Simulation summary

Task: estimate the MACE-MPA-0+D3(BJ) (machine-learned potential) result for Al3GaO6 [Cm].
Answer: E_form -2.82 eV/atom

Q: What does r²SCAN give for HgSnSeTe [Pmm2] (remark: doubtful: it includes the strain energy of another functional's geometry)?
A: The E_form is -0.20 eV/atom.

Q: What does r²SCAN give for Mo2WTaTe8 [P3m1] (remark: doubtful: it includes the strain energy of another functional's geometry)?
A: The E_form is -0.28 eV/atom.

Q: What does MACE-MPA-0 (machine-learned potential) give for NiFeCo [P3m1]?
A: The E_form is 0.03 eV/atom.

Q: What does optB88-vdW give for Pt3SnSSe7 [Pm] (remark: doubtful: it includes the strain energy of another functional's geometry)?
A: The E_form is -0.36 eV/atom.

Q: What does PET-MAD-S 1.6 (machine-learned potential) give for Cd5SSe4 [Immm]?
A: The E_form is -0.67 eV/atom.

Q: What does PBE+D3(BJ) give for NbGaSe4 [P2/m]?
A: The E_form is -0.52 eV/atom.

Task: estimate the rVV10 result for HfZrN2F2 [P-4m2].
Answer: E_form -2.50 eV/atom

Task: estimate the SCAN result for MnNa6Te4 [P63mc] (spins ferromagnetic) (remark: doubtful: it includes the strain energy of another functional's geometry).
Answer: E_form -0.98 eV/atom

Task: estimate the PBEsol result for ZnLiH2 [P4/mmm].
Answer: E_form -0.04 eV/atom

Task: estimate the PBE result for InNiCoSm2 [Pbam].
Answer: E_form -0.35 eV/atom

Q: What does PET-OMat-S (machine-learned potential) give for Hf2CN [C2/m] (C2/m order)?
A: The E_form is -1.47 eV/atom.